Computed values

| compound | space group | case | method | remark | defect formation energy [eV] |
|---|---|---|---|---|---|
| MgSO4 (magnesium sulfate) | Pmn21 | neutral vacant oxygen site (VO) (site 2 of 3), 24-atom cell, from the pure elements | DFT-r2SCAN | - | 2.91 |
| Zn2Cd3SSe4 | Cm | neutral vacant selenium site (VSe) (next to 3 Cd and 1 Zn), 30-atom cell, from the pure elements | DFT-r2SCAN | - | 2.71 |
| RhCu2Zn5 | C2/m | neutral Zn-on-Rh antisite, 32-atom cell, from the pure elements | DFT (LDA) | doubtful: it includes the strain energy of another functional's geometry | 1.64 |
| potassium strontium thorium selenide (K2SrThSe4) | P2/m | neutral vacant selenium site (VSe) (next to 3 K, 1 Sr and 2 Th), 32-atom cell, from the pure elements | DFT-r2SCAN | - | 5.13 |
| magnesium gallium oxide (Mg6GaO8) | Fm-3m | neutral vacant oxygen site (VO) (5-fold site), 30-atom cell, from the pure elements | DFT-PBEsol | - | 0.64 |
| Ac2ZnMnO6 | C2/m | neutral Mn-on-Ac antisite, 30-atom cell, from the pure elements | r2SCAN+rVV10 | doubtful: it includes the strain energy of another functional's geometry | 6.60 |
| La2Rh4Ge3Si | P-4m2 | neutral Ge-on-Si antisite, 40-atom cell, from the pure elements | rev-vdW-DF2 | doubtful: it includes the strain energy of another functional's geometry | 0.32 |
| HfAgZn14 | Amm2 | neutral Zn vacancy (next to 1 Ag, 1 Hf and 12 Zn), 32-atom cell, from the pure elements | DFT-r2SCAN | - | 0.69 |
| intermetallic TaFe2Ni9 | P4/mmm | neutral vacant nickel site (VNi) (site 2 of 4), 48-atom cell, from the pure elements | MACE-MPA-0 (machine-learned potential) | - | 1.79 |
| intermetallic Ti5Sn4 | P63/mcm | neutral vacant tin site (VSn) (9-fold site), 36-atom cell, Ti-rich | PET-MAD-S 1.6 (machine-learned potential) | - | 2.37 |
| Mn2Rh3Ge | P-3m1 | neutral Mn-on-Rh antisite (next to 2 Ge and 6 Mn), 36-atom cell, from the pure elements | mBEEF | doubtful: it includes the strain energy of another functional's geometry | 1.98 |
| intermetallic Zn3Ga5 | R-3m | neutral vacant zinc site (VZn), 32-atom cell, Ga-rich | DFT-PBEsol | - | 0.34 |
| TaTi3Ge2Si6 | C222 | neutral antisite tantalum on the titanium sublattice (TaTi) (next to 4 Ge and 6 Si), 48-atom cell, from the pure elements | DFT-HSE06 | doubtful: it includes the strain energy of another functional's geometry | 0.29 |
| intermetallic CaLa2Zn | P4mm | neutral vacant zinc site (VZn), 32-atom cell, from the pure elements | DFT-HSE06 | doubtful: it includes the strain energy of another functional's geometry | 0.82 |
| zirconium chromium nitride (Zr3Cr2N5) | C2/m | neutral vacant zirconium site (VZr) (site 1 of 2), 30-atom cell, from the pure elements | DFT-HSE06 | doubtful: it includes the strain energy of another functional's geometry | 1.99 |
| CdSnSe2 | P-1 | neutral Cd vacancy (site 1 of 2), 24-atom cell, from the pure elements | DFT-r2SCAN | - | 1.01 |
| barium lanthanum selenide (BaLa2Se3) | P-3m1 | neutral antisite lanthanum on the barium sublattice (LaBa), 24-atom cell, from the pure elements | PET-MAD-S 1.6 (machine-learned potential) | - | 0.57 |
| Mg2CuInSe4 | Cm | neutral Se vacancy (next to 1 In and 3 Mg), 32-atom cell, from the pure elements | DFT-PBEsol | - | 3.01 |
| Al4P3As | Amm2 | neutral native phosphorus interstitial (P_i), 32-atom cell, from the pure elements | DFT-r2SCAN | - | 3.71 |
| AlAsSe3 | C2/m | neutral vacant selenium site (VSe) (next to 2 As), 30-atom cell, from the pure elements | rVV10 | - | 1.32 |
| intermetallic Ti4TaRu3Cu2 | Cm | neutral vacant titanium site (VTi) (site 1 of 4), 30-atom cell, from the pure elements | DFT-PBEsol | - | 2.67 |
| calcium platinum zinc silicide (Ca2Pt4ZnSi3) | P-4m2 | neutral vacant platinum site (VPt) (site 2 of 3), 40-atom cell, from the pure elements | r2SCAN+SOC | doubtful: it includes the strain energy of another functional's geometry | 1.64 |
| In7As6Sb | P1 | neutral vacant arsenic site (VAs) (site 3 of 6), 28-atom cell, from the pure elements | DFT-PBEsol | - | 2.26 |
| Sr3Zn3Al | P-1 | neutral Zn-on-Sr antisite (7-fold site), 28-atom cell, from the pure elements | rev-vdW-DF2 | doubtful: it includes the strain energy of another functional's geometry | 0.85 |